Simulation summary

At the r2SCAN meta-GGA level, AuCd [P2221] shows a formation energy per atom of -0.12 eV atom⁻¹. Experimentally, AuCd (phase not stated) has a formation enthalpy of -0.201 eV/atom (298.15 K).
According to r2SCAN meta-GGA, FeMoO4Cl [P4/nmm] has a total magnetic moment per atom of 0.00 μB per atom.
According to r²SCAN+U, TlCoCl3 [P63/mmc] has a D_calc of 4.96 g/cm^3.
According to r²SCAN+U, FeMoO(PO4) [C2/c] has a total magnetic moment per atom of 0.00 μB per atom.
At the HSE06 hybrid DFT level, Cs2PbCl6 [Fm-3m] shows a theoretical bandgap energy of 2.44 eV.
According to r²SCANh, CuB2PS2 [I-4m2] has a cell volume per atom of 13.4 Å³/atom.
At the r2SCAN meta-GGA level, Cu3NiS4 [P-43m] (remark: the magnetic order is undecided) shows a total magnetic moment per atom of 0.00 μB per atom.
At the DD-r²SCANH with spin-orbit coupling level, Na4PbO4 [P-1] shows a theoretical bandgap energy of 4.27 eV.
According to GGA-PBE, RbSmTe2 [R-3m] has a cell volume per atom of 39.3 Å³/atom.
At the GGA-PBE level, Er(OH)2Cl [P21/m] (remark: 4f moments left out) shows a total magnetic moment per atom of 0.00 μB per atom.
At the GGA-PBE level, Os8IrCu [R3m] shows a D_calc of 20.85 g/cm^3, a cohesive energy E_c of 7.78 eV atom⁻¹ and a DOS(E_F) of 0.74 per eV per atom.
At the GGA-PBE level, FeNbO4 [C2/m] shows a total magnetic moment per atom of 0.00 μB per atom.
At the r2SCAN meta-GGA level, KAsF4 [P21] shows a total magnetic moment per atom of 0.00 μB per atom.
According to HSE06, on r²SCAN+rVV10's cells, Cs2AgBiI6 [P-3m1] has a HSE06 bandgap pressure coefficient dE_g/dP of -219.4 meV per GPa.
At the r2SCAN meta-GGA level, TaVCoB5 [R-3m] shows a D_calc of 8.53 g/cm^3, an energy relative to competing phases of 77 meV per atom, a cohesive energy E_c of 6.62 eV atom⁻¹ and a DOS(E_F) of 0.35 per eV per atom.
According to r2SCAN meta-GGA, CePt3 [Pm-3m] has a bulk modulus of 188 GPa.
According to r2SCAN meta-GGA, EuYbPCl [R-3m] has a cell volume per atom of 25.2 Å³/atom.
At the r2SCAN meta-GGA level, GdAuAl3 [P4/nmm] (remark: metallic, and in good metals electrons carry most of the heat) shows a Debye sound velocity of 2.65 km s⁻¹, a maximum sound velocity over all directions of 4.73 km s⁻¹, a lowest elastic wave velocity along any direction of 2.02 km s⁻¹, a longitudinal acoustic impedance of the polycrystalline aggregate of 33.4 MRayl and a Cahill's glass limit of the phonon thermal conductivity at 300 K of 0.66 W/mK.
At the r²SCAN+rVV10 level, RaS·2H2O [P4mm] shows a D_calc of 4.67 g/cm^3, an energy relative to competing phases of -32 meV per atom and a cohesive energy E_c of 3.88 eV atom⁻¹.
At the r²SCAN+U level, NiMnFe2O6 [R3] shows a D_calc of 5.45 g/cm^3 and an energy relative to competing phases of 41 meV per atom.
At the r2SCAN meta-GGA level, Si3P2H6 [I213] shows a formation energy per atom of -0.06 eV atom⁻¹.
At the r2SCAN meta-GGA level, YZrFe4 [F-43m] shows a theoretical bandgap energy of 0.00 eV.
At the r2SCAN meta-GGA level, La2CoGe6 [Pm] (remark: the magnetic order is undecided) shows a site magnetic moment (max.) of 0.84 μ_B, a magnetisation μ_0M of 0.00 T, an unsigned degree of spin polarisation at E_F of 0.0 % and an E(lowest non-FM order) − E(FM) of -2 meV per magnetic atom.
At the GGA-PBE level, MnFeCo2P2 [P21/m] shows a total magnetic moment per atom of 0.85 μB per atom.